Ti₂W (110) surface (I4/mmm), slab thickness = 13.5 Å
functional: DFT-LDA
remark: doubtful: it includes the strain energy of another functional's geometry
surface formation energy: 2.3 J m-2

Nb₃S₆Sn (P6₃22)
functional: r2SCAN+SOC
density of states within about 0.4 eV of the Fermi energy: 0.327 states/eV per atom

GaPSe₄ (P-1), sulfur dopant on a selenium site (site 2 of 4), 1 out of 24
functional: rVV10
calculated maximum gap around the Fermi energy: 0.838 eV
calculated HOMO-LUMO energy gap ΔEHL: 0.838 eV

La₃LuO₉Y₂ (P3m1), neutral yttrium vacancy (site 1 of 2), supercell of 30 atoms
functional: HSE06 hybrid DFT
total magnetization of the cell: 3 Bohr magnetons

Sb₂SrTi (11-20) surface (R-3m), slab thickness = 8.2 Å
functional: WC
valence band maximum below the vacuum level: 3.4 eV

Mo₄Nb₃ (R-3), tungsten dopant on a niobium site, 1 out of 12
functional: rMS-RPBEl
remark: doubtful: it includes the strain energy of another functional's geometry
substitution energy: 0.1 eV

Au₅InPd₆ (001) surface (Immm), slab thickness = 18.7 Å
functional: r2SCAN meta-GGA
surface formation energy: 1.3 J m-2

ScIn4GaN6 (P3), Ge substituting for In (site 1 of 2), 1 in 12
functional: DFT-LDA
calculated maximum gap around the Fermi energy: 0.891 eV
calculated HOMO-LUMO energy gap ΔEHL: 0.000 eV

Co2Sb3 (R-3c)
functional: PBEsol+DMFT
largest lasting magnetic moment of any d shell in the paramagnetic regime: 0.140 Bohr magnetons
largest equal-time local magnetic moment of any d shell: 1.348 Bohr magnetons
QP mass enhancement: 1.270

Al₆Cu₄NiRu (P4mm), neutral ruthenium antisite on the copper site (site 2 of 4), supercell of 48 atoms
functional: DFT (PBEsol)
density of states within about 0.4 eV of the Fermi energy: 0.263 states/eV per atom

Ir₁₀NbZr (C2/m)
functional: DFT-LDA
density of states within about 0.4 eV of the Fermi energy: 0.778 states/eV per atom

HfIrW₃Zr (R3m)
functional: DFT (PBEsol)
remark: doubtful: the cell and its end members may not have kept one structure
energy relative to the composition-weighted average of HfZrW₄ and HfZrIr₄ in their F-43m forms: -15.31 meV atom⁻¹